| Compound | Case | Method | Remark | Result |
|---|---|---|---|---|
| Si₃₀B₈O₇₂ glass (a borosilicate with cation ratio B:Si = 4:15) | one N2 molecule, at one cell's lowest site, centred 3.21 Å from the nearest atom of the undisturbed glass, closest contact N to B 3.11 Å, at rest | r²SCAN+rVV10 | the glass is a bond-switching model | atoms-in-molecules (AIM) net molecular charge -0.01 e; molecular bond length d 1.112 Å; largest single-atom displacement of the glass network 0.04 Å; glass strain energy 0.00 eV |
| low-density amorphous SiO₂ network | one NO molecule, at one cell's bottleneck, centred 3.44 Å from the nearest atom of the undisturbed glass, closest contact O to O 3.07 Å, at the transition state | r²SCAN+rVV10 | the glass is a bond-switching model; the search can miss sites where the gas takes an electron or reacts; what the saddle joins is unconfirmed; the top is approximate, as no saddle converged | atoms-in-molecules (AIM) net molecular charge 0.00 e; spin population on the molecule normalised to that of the free molecule 0.99; molecular bond length d 1.166 Å; largest single-atom displacement of the glass network 0.04 Å; glass strain energy 0.00 eV |
| a-SiOₓ (x = 1.75, Si₄₀O₇₀ model) | one N2 molecule, at one cell's lowest site, centred 3.05 Å from the nearest atom of the undisturbed glass, closest contact N to O 3.08 Å, at rest | r²SCAN+rVV10 | the glass is a bond-switching model | atoms-in-molecules (AIM) net molecular charge -0.01 e; molecular bond length d 1.112 Å; largest single-atom displacement of the glass network 0.13 Å; glass strain energy 0.01 eV |
| a-MgSiO₃ | one H2O molecule, at one cell's bottleneck, in a ring of 2 Mg, 5 Si and 7 O atoms, centred 1.75 Å from the nearest atom of the undisturbed glass, closest contact H to O 1.85 Å, at the transition state | r²SCAN+rVV10 | a learned potential made the glass; for the intact gas, which may also react with the glass; one of the path's saddles is unconfirmed, so the barrier may be too low; a lower path may be missing | atoms-in-molecules (AIM) net molecular charge -0.05 e; bond length (maximum over the molecule's bonds) 0.981 Å; largest single-atom displacement of the glass network 0.67 Å; glass strain energy 1.59 eV |
| a-Y₂Si₂O₇ | one H2 molecule, at one cell's lowest site, centred 2.52 Å from the nearest atom of the undisturbed glass, closest contact H to O 2.38 Å, at rest | r²SCAN+rVV10 | a learned potential made the glass | atoms-in-molecules (AIM) net molecular charge 0.00 e; molecular bond length d 0.751 Å; largest single-atom displacement of the glass network 0.10 Å; glass strain energy 0.03 eV |
| amorphous SiOₓ with x = 1.5 (modelled as Si44O66) | one HF molecule, at one cell's bottleneck, in a ring of 7 Si and 5 O atoms, centred 2.16 Å from the nearest atom of the undisturbed glass, closest contact H to O 1.61 Å, at the transition state | r²SCAN+rVV10 | the glass is a bond-switching model | atoms-in-molecules (AIM) net molecular charge -0.06 e; molecular bond length d 0.959 Å; largest single-atom displacement of the glass network 0.43 Å; glass strain energy 0.31 eV |